First-principles data

According to HSE06 on r2SCAN geometries, a Zn atom (bonded to 4 O; to 5 O without the defect; 3.46 Å from the defect) at an O vacancy holding two H (charge +2; as one H on metal and a hydroxyl; the missing O was bonded to 1 In, 1 Ga and 2 Zn; nearest metals Ga at 1.8 Å, Zn at 2.1 Å, In at 2.5 Å, Zn at 2.9 Å and Zn at 3.5 Å) in amorphous In-Ga-Zn-O (In:Ga:Zn = 4:2:3) (remark: such values missed their lab check; a learned potential made the glass) has a ⁶⁷Zn NMR quadrupolar coupling parameter C_Q of 11.6 MHz.
According to DD-r2SCAN, Ga on Si's site next to Pt on Si's site in diamond cubic Si (space group Fd-3m) (net spin 0 μB at charge +1 and 1 μB at charge 0) (remark: such values missed their lab check) has an energy released on relaxing charge state +1 from the equilibrium geometry of charge state 0 to its own of 0.13 eV, a S_HR in charge state +1, from the geometry of charge state 0 of 9.2, an effective phonon frequency ħΩ for charge state +1 in the +1/0 configuration coordinate diagram of 14 meV, an energy released on relaxing charge state 0 from the equilibrium geometry of charge state +1 to its own of 0.13 eV, a S_HR in charge state 0, from the geometry of charge state +1 of 9.6 and an effective phonon frequency ħΩ for charge state 0 in the +1/0 configuration coordinate diagram of 14 meV.
According to ωB97M-V//ωB97X-D3(BJ), the gas-phase dissociative ionization e⁻ + OsO3F2 → OsO3F⁺ + F + 2 e⁻ (remark: not checked against measurements) has a reaction threshold energy from thermochemistry at 0 K of 12.59 eV.
At the ωB97M-V//ωB97X-D3(BJ) level, the gas-phase dissociation Sn(NEtMe)⁺ → Sn + NEtMe⁺ (rearranged) (remark: not checked against measurements; an atom's spin-orbit lowering may be too small) shows a D(0 K) of 1.52 eV.
At the LAK on r2SCAN geometries level, an O atom (bonded to 3 Ga; 2.69 Å from the defect) at an O vacancy holding one H (charge -1; as H on metal; the missing O was bonded to 1 In and 2 Ga; nearest metals Ga at 2.0 Å, In at 2.1 Å, Ga at 2.2 Å, Ga at 2.6 Å and Ga at 3.4 Å) in amorphous In-Ga-Zn-O (In:Ga:Zn = 2:3:1) (remark: such values missed their lab check; a learned potential made the glass; it may ionize in a larger cell; metals trap two of the electrons, and in HSE06 such forms are almost never as stable as charge +1) shows a ¹⁷O quadrupolar coupling constant C_Q of 5.00 MHz.
According to HSE06 ΔSCF on r2SCAN+rVV10 geometries, α-cristobalite SiO2(101) with 4.9 F per nm² (remark: its lab check passed, but had no case like this) has an interior Si 2p3/2 BE (depth ≈ 4 Å, vs. E_vac, one-point calibration to experiment) of 109.84 eV and an interior O 1s BE (depth ≈ 4 Å, vs. E_vac, one-point calibration to experiment) of 538.97 eV.
According to RPBE//rev-vdW-DF2, CH2CHCHCH2* + O* -> CH2CHCCH2* + OH* on Ru (10-15) has an activation barrier with respect to the separately adsorbed reactants of 2.47 eV.
According to HSE06 on r2SCAN geometries, a Ga atom (neighbours O at 1.81, 1.82 and 1.88 Å; H at 1.66 Å; nearest metal Ga at 3.01 Å; 1.66 Å from the defect) at an O vacancy holding two H (charge +2; as one H on metal and a hydroxyl; the missing O was bonded to 2 In and 1 Ga; nearest metals Ga at 1.9 Å, In at 2.3 Å, In at 2.3 Å, Ga at 3.6 Å and In at 3.7 Å) in amorphous indium-gallium oxide (1:1 In:Ga) (remark: such values missed their lab check; a learned potential made the glass) has a NQCC C_Q for Ga-71 of -16.5 MHz and an EFG asymmetry parameter η of 0.47.
At the r2SCAN ΔSCF on r2SCAN+rVV10 geometries level, an O atom (in MoO2; bonded to Mo, and to 2 Al of the surface; one of 2 alike) of the adsorbed product of the step MoO2Cl* → MoO2* + Cl* (earlier: MoO2Cl2 dissociates at its bond to Cl) on adsorbate-free Al(111) (coverage 0.91 × 10¹⁴ cm⁻²) (remark: its lab check passed, but had no case like this; the product may have lower forms) shows an O 1s BE (vs. E_F, one-point calibration to experiment) of 530.17 eV.
At the DFT-r2SCAN level, antisite oxygen on the nitrogen sublattice (ON) in sinoite (Si2N2O) (charge state +1) shows a net Bader charge of one oxygen atom located 0.0 Å from the centre of the defect of -1.67 e, a mean Bader charge per atom for 3 Si atoms lying 1.8 Å from the defect center of 3.14 e, a net Bader charge of one oxygen atom located 2.6 Å from the centre of the defect of -1.63 e, a mean Bader charge per atom for 2 O atoms lying 2.7 Å from the defect center of -1.63 e, a net Bader charge of one nitrogen atom located 2.7 Å from the centre of the defect of -2.30 e and a mean Bader charge per atom for 5 N atoms lying 2.8 Å from the defect center of -2.30 e.
At the LAK on r2SCAN geometries level, an O atom (neighbours Ga at 1.91 Å (which has 5 O), Ga at 1.92 Å (5 O), In at 2.13 Å (5 O); H at 2.28 Å; 2.28 Å from the defect) at interstitial H (charge -1; as H on metal; nearest metals In at 1.7 Å, Ga at 2.3 Å, In at 3.0 Å, Ga at 3.2 Å and Ga at 3.2 Å) in amorphous In-Ga oxide (In:Ga = 3:1) (remark: such values missed their lab check; a learned potential made the glass; the structure isn't a minimum in HSE06; usually not the lowest form at this charge; includes a lasting rearrangement of the glass) shows a ¹⁷O quadrupolar coupling constant C_Q of 5.97 MHz and an EFG asymmetry parameter η of 0.27.
According to harmonic transition-state theory on r2SCAN+rVV10//rev-vdW-DF2, the reaction Ta((CH3)3CN)(N(CH3)2)2(NH2)* → Ta((CH3)3CN)(N(CH3)2)2(NH)* + H* on N-terminated ε-TaN(10-11) (remark: the same calculation in rev-vdW-DF2 missed its lab check on barriers) has a log10 of the rate constant of the forward reaction in s⁻¹ at 200 °C of 7.1, a log10 of the rate constant of the forward reaction in s⁻¹ at 300 °C of 8.5, a log10 of the rate constant of the forward reaction in s⁻¹ at 400 °C of 9.5 and a 300 °C reverse rate constant per site at unit coverages, log10(k/s⁻¹) of -3.9.
According to PBEsol ΔSCF on r2SCAN+rVV10 geometries, a C atom (in C6H16N, which has no bond to the surface; bonded to 3 H and C; one of 3 alike) of reacted NEt3 (turned into C6H16N (with H from the slab, with no bond to the surface)) on TiN(111) with a mixed O/OH termination (O:OH = 2:1) filling all sites of the next N layer (coverage 1.08 × 10¹⁴ cm⁻²) (remark: its lab check passed, but had no case like this; an idealized termination; other products may be lower; the hole is probably overscreened in this small cell; a charge-transfer final state, so the main line may lie higher) has a C 1s BE (vs. E_F, one-point calibration to experiment) of 286.37 eV.
At the RPBE on rescaled r2SCAN geometries level, a single O atom inserted into amorphous Ti35Si22N43 (one cell, deepest site, neighbors: Ti (1.94 Å), Ti (1.98 Å), Ti (2.05 Å), Ti (2.39 Å), ZPE excluded) (remark: not checked against measurements; a learned potential made the glass) shows an absorption energy per atom at the most stable site relative to triplet-state O2 gas of -3.24 eV.
At the transition-state theory on ωB97M-V//PBE0-D3(BJ) level, the gas-phase reaction Zn(OEt)2 + H2O → Zn(OH)(OEt) + EtOH (remark: not checked against measurements; the saddle lies below the separated products; the reactants first form a complex; the barrier from the reactants' complex may be much higher) shows a log10 of the effective first-order rate constant in s⁻¹ for 100 Pa of coreactant at 200 °C of 4.4, a log10 of the effective first-order rate constant in s⁻¹ for 100 Pa of coreactant at 300 °C of 4.0 and a log10 of the effective first-order rate constant in s⁻¹ for 100 Pa of coreactant at 400 °C of 3.8.
At the CCSD(T)//PBE0-D3(BJ) level, the gas-phase reaction SeH(CF3) → SeH + CF3 shows a bond dissociation enthalpy at 298 K of 267.6 kJ mol⁻¹.